Simulation summary

At the HSE12s level, AlAgS2 in Pna21, orthorhombic shows a me* of 0.24 m_e.
According to DFT-r2SCAN, Hg3Mg2Te5 in I-4m2, tetragonal has a me* of 0.07 m_e.
According to DFT-r2SCAN, Ge4RuP4 in P1, triclinic (-2.25% [100] uniaxial strain) has a me* of 0.24 m_e.
At the DFT-r2SCAN level, Lu3AlO6 in Cmc21 (+3.6% biaxial strain in the (100) plane, other dimensions held) shows a me* of 0.37 m_e.
According to DFT-r2SCAN, scheelite-type VYO4 (remark: doubtful) has a me* of 3.17 m_e.
According to GFN1-xTB (tight binding), Mo3S4Se2 in Cm, monoclinic (remark: doubtful: it relaxed to a cell whose proportions differ from the given one's by over 8%) has a me* of 0.89 m_e.
According to DFT-r2SCAN, Al5Sb3Se3 in Pmm2 (+2.4% uniaxial strain along [010], other dimensions held) has a me* of 0.23 m_e.
According to DFT-PBEsol, Cs3AuGe4 in Pmmn (-1.5% uniaxial strain along [010], other dimensions held) has a me* of 0.93 m_e.
At the TASK level, C20H10N2 in P-1, triclinic (P = 3 GPa) shows a me* of 2.26 m_e.
At the DFT (LDA) level, SnGe3Se3Te in Pm (+1.2% biaxial strain in the (001) plane) (remark: doubtful) shows a me* of 0.23 m_e.
According to HLE16, Zn4HgCdSe6 in P3m1, trigonal has a me* of 0.17 m_e.
At the DFT-r2SCAN level, Zn2HgBe2Se5 in R3m, rhombohedral (-0.75% [11-20] uniaxial strain) shows a me* of 0.16 m_e.